First-principles data

Within DFT-LDA, CaMg2S3 (Immm) is found to have a mean clamped-ion dielectric constant of 5.510 and a directionally averaged long-wavelength refractive index of 2.347.
Al₅PSb₄ (Imm2) was studied in DFT (PBEsol) (remark: doubtful), where its mean clamped-ion dielectric constant equals 11.59 and its directionally averaged long-wavelength refractive index equals 3.405.
LiTaCoAl (F4̄3m) was studied in DFT-LDA (remark: doubtful), where its mean clamped-ion dielectric constant equals 24.92 and its directionally averaged long-wavelength refractive index equals 4.992.
RbK₂OCl (P4/mbm) was studied in DFT (PBEsol) (remark: doubtful), where its mean clamped-ion dielectric constant equals 2.919 and its directionally averaged long-wavelength refractive index equals 1.708.
ScInO₃ (R3̄) was studied in DFT (PBEsol), where its mean clamped-ion dielectric constant equals 4.419, its directionally averaged long-wavelength refractive index equals 2.102 and its extraordinary minus ordinary refractive index equals -0.163.
Within r2SCAN meta-GGA, La7LuSi8O28 (P1) is found to have a mean clamped-ion dielectric constant of 3.363 and a directionally averaged long-wavelength refractive index of 1.834.
Within HLE16, Mg2CdSe2Te (Cmc21) is found to have a mean clamped-ion dielectric constant of 4.370 and a directionally averaged long-wavelength refractive index of 2.090.
Within N12, RbBrF₂ (R3̄m) is found to have a mean clamped-ion dielectric constant of 2.025, a directionally averaged long-wavelength refractive index of 1.423 and an extraordinary minus ordinary refractive index of 0.189.
Cu₂ZnSiS₂Se₂ (C2) was studied in DFT (PBEsol) (remark: doubtful), where its mean clamped-ion dielectric constant equals 8.853 and its directionally averaged long-wavelength refractive index equals 2.975.
Cs₂ClF (P4/mmm) was studied in DFT-LDA, where its mean clamped-ion dielectric constant equals 2.533, its directionally averaged long-wavelength refractive index equals 1.591 and its extraordinary minus ordinary refractive index equals -0.004.
Within r2SCAN meta-GGA, Sr₂PoS (P4/mmm) is found to have a mean clamped-ion dielectric constant of 5.179, a directionally averaged long-wavelength refractive index of 2.276 and an extraordinary minus ordinary refractive index of -0.037.
Within DFT (PBEsol), Bi₃AsS₆ (Cmc2₁) is found to have a mean clamped-ion dielectric constant of 15.22 and a directionally averaged long-wavelength refractive index of 3.901.